DFT results

[LDA] GaTa4C2As in P-6m2, in the Ta4SnC2As lattice: average DOS within approximately ±0.2 eV of the Fermi level = 0.337 states/eV per atom
[N12] B5N2P2Sb in R3m (remark: doubtful: it relaxed to a cell whose proportions differ from the given one's by over 8%): average DOS within approximately ±0.2 eV of the Fermi level = 0.090 states/eV per atom
[BEEF-vdW] TaZr2Mg in Cmmm: average DOS within approximately ±0.2 eV of the Fermi level = 1.024 states/eV per atom, average Fermi velocity = 2.777 10⁵ m/s
[WC] Sn2AgZnSr in I-4m2: average DOS within approximately ±0.2 eV of the Fermi level = 0.222 states/eV per atom
[PBEsol] MnFeNiGa in F-43m, at 10 GPa: average DOS within approximately ±0.2 eV of the Fermi level = 0.615 states/eV per atom, average Fermi velocity = 1.609 10⁵ m/s, spin polarization near the Fermi level = 79.41 %, highest spin magnetic moment among all atomic sites = 2.641 μ_B
[SCAN+rVV10] L12 titanium trialuminide in Pm-3m: average DOS within approximately ±0.2 eV of the Fermi level = 0.558 states/eV per atom, average Fermi velocity = 5.272 10⁵ m/s
[HISS] ScPt2Zn in I4/mmm: average DOS within approximately ±0.2 eV of the Fermi level = 0.221 states/eV per atom, average Fermi velocity = 9.651 10⁵ m/s, G_H = 79.26 GPa, VRH Young's modulus = 206.7 GPa, elastic stiffness coefficient c11 = 237.0 GPa, elastic stiffness coefficient c12 = 150.1 GPa
[r²SCAN+SOC] Ag4Pd2Ca in I4/mmm: average DOS within approximately ±0.2 eV of the Fermi level = 0.299 states/eV per atom
[r2SCAN] ThN (thorium mononitride) in Fm-3m, in the ScN lattice: average DOS within approximately ±0.2 eV of the Fermi level = 0.360 states/eV per atom, average Fermi velocity = 10.19 10⁵ m/s
[HSE06] SrAg5 in F-43m: average DOS within approximately ±0.2 eV of the Fermi level = 0.398 states/eV per atom
[WC] β-molybdenum monoboride in Cmcm, (100) biaxial strain, ε_∥ = +3.6%, ε_⊥ = 0: average DOS within approximately ±0.2 eV of the Fermi level = 0.508 states/eV per atom, average Fermi velocity = 5.385 10⁵ m/s
[SCAN] AlIr2Sr2Si in P4mm, (001) in-plane biaxial strain of -3%: average DOS within approximately ±0.2 eV of the Fermi level = 0.636 states/eV per atom, strain-induced change in total energy = 25.68 meV per atom, ⟨σ_∥⟩ (tension positive) = -5.155 GPa
[rev-vdW-DF2] SnCd4S5 in I4/mmm: average DOS within approximately ±0.2 eV of the Fermi level = 0.106 states/eV per atom
[optB88-vdW] CuVZr in Imma, in the ZrVIr lattice: average DOS within approximately ±0.2 eV of the Fermi level = 1.564 states/eV per atom, spin polarization near the Fermi level = -4.30 %, highest spin magnetic moment among all atomic sites = 0.409 μ_B
[HSE06] Cd3Pt in P4/mmm, in the PtAu3 lattice: average DOS within approximately ±0.2 eV of the Fermi level = 0.260 states/eV per atom
[rVV10] MoSnSSe3 in P3m1, at 1.5 GPa: average DOS within approximately ±0.2 eV of the Fermi level = 0.351 states/eV per atom
[PBEsol] AgCuHf in I4mm: average DOS within approximately ±0.2 eV of the Fermi level = 0.558 states/eV per atom, average Fermi velocity = 2.641 10⁵ m/s, G_H = 31.00 GPa, VRH Young's modulus = 86.76 GPa, elastic stiffness coefficient c11 = 152.8 GPa, elastic stiffness coefficient c12 = 149.9 GPa
[TM] RhNi2Mg3 in P4/mmm: average DOS within approximately ±0.2 eV of the Fermi level = 0.389 states/eV per atom
[PBEsol] Ga3AsSb2 in P-3m1: average DOS within approximately ±0.2 eV of the Fermi level = 0.427 states/eV per atom
[r2SCAN] Sn4GePb3 in Pmm2: average DOS within approximately ±0.2 eV of the Fermi level = 0.176 states/eV per atom
[rVV10] AlCuNiNb in P63mc, in the ZrNiCuAl lattice: average DOS within approximately ±0.2 eV of the Fermi level = 0.636 states/eV per atom
[LDA] AlCa3N3 in P4/mmm: average DOS within approximately ±0.2 eV of the Fermi level = 0.247 states/eV per atom
[PBEsol] VTaZrSi6 in P2: average DOS within approximately ±0.2 eV of the Fermi level = 0.269 states/eV per atom, G_H = 133.8 GPa, VRH Young's modulus = 318.5 GPa, isotropic Poisson ratio (VRH) = 0.190, isotropic aggregate V_P = 7.435 km s⁻¹, polycrystalline transverse sound velocity = 4.599 km s⁻¹
[PBEsol] Ga (gallium) in Cmcm, at 9 gigapascals: average DOS within approximately ±0.2 eV of the Fermi level = 0.321 states/eV per atom, average Fermi velocity = 14.44 10⁵ m/s